DFT results

According to SevenNet-0 (machine-learned potential), tetragonal PtPd5As in P4/mmm has a lowest q = 0 optical phonon frequency ν_opt (minus sign if imaginary) of 61.28 cm⁻¹.

According to GAM, Sc2AlN3 in I4/mmm (+1.5% uniaxial strain along [001]) has a lowest q = 0 optical phonon frequency ν_opt (minus sign if imaginary) of -44.82 cm⁻¹.

At the optB88-vdW level, tetragonal ZrNbN2 in P4/mmm (sheared by +3.38% between the [110] and [001] axes) shows a lowest q = 0 optical phonon frequency ν_opt (minus sign if imaginary) of 151.6 cm⁻¹.

At the DFT-PBEsol level, Mg2Ge2PBi3 in C2 (+4.5% shear strain between [001] and [010]) shows a lowest q = 0 optical phonon frequency ν_opt (minus sign if imaginary) of 24.90 cm⁻¹.

According to DFT-PBEsol, triclinic In5SnSb3Te in P1 has a lowest q = 0 optical phonon frequency ν_opt (minus sign if imaginary) of 44.05 cm⁻¹.

According to DFT-PBEsol, orthorhombic ordered In0.4Ga0.4Al0.2As in Imm2 has a lowest q = 0 optical phonon frequency ν_opt (minus sign if imaginary) of 48.08 cm⁻¹.

According to rVV10, monoclinic BiSbAlS4Br in Cm (-2.4% biaxial (001) strain at constant perpendicular cell length) has a lowest q = 0 optical phonon frequency ν_opt (minus sign if imaginary) of 55.99 cm⁻¹.

According to hybrid DFT (HSE06), tetragonal LaCdZnAl2 in I-4m2 has a lowest q = 0 optical phonon frequency ν_opt (minus sign if imaginary) of 83.64 cm⁻¹.

At the DFT (r2SCAN) level, tetragonal CsZnTlF4 in I4mm shows a lowest q = 0 optical phonon frequency ν_opt (minus sign if imaginary) of 36.45 cm⁻¹, a relative permittivity εr (electronic contribution, averaged over directions) of 2.775, a static refractive index n(0) averaged over directions of 1.666 and a signed birefringence (nε − nω) of -0.039.

According to DFT (r2SCAN), K6O2S in P-31m has a lowest q = 0 optical phonon frequency ν_opt (minus sign if imaginary) of 29.48 cm⁻¹.

According to DFT (r2SCAN), rhombohedral Sr3CuAg2As3 in R32 has a lowest q = 0 optical phonon frequency ν_opt (minus sign if imaginary) of 69.67 cm⁻¹.

At the DFT (r2SCAN) level, monoclinic AlTaSe4 in P2/c shows a lowest q = 0 optical phonon frequency ν_opt (minus sign if imaginary) of 18.93 cm⁻¹.

According to DFT (r2SCAN), orthorhombic ordered Mg0.2Hg0.8Se0.2Te0.8 in Imm2 has a lowest q = 0 optical phonon frequency ν_opt (minus sign if imaginary) of 12.00 cm⁻¹.

At the EAM (force field) level, Cu2AgAu in P2/m shows a lowest q = 0 optical phonon frequency ν_opt (minus sign if imaginary) of 56.59 cm⁻¹.

At the DFT-PBEsol level, tetragonal Ba3W2N6 in I4/mmm shows a lowest q = 0 optical phonon frequency ν_opt (minus sign if imaginary) of 49.70 cm⁻¹.

At the DFT (r2SCAN) level, tetragonal Au2ZnGeTe4 in I-42m shows a lowest q = 0 optical phonon frequency ν_opt (minus sign if imaginary) of 20.40 cm⁻¹.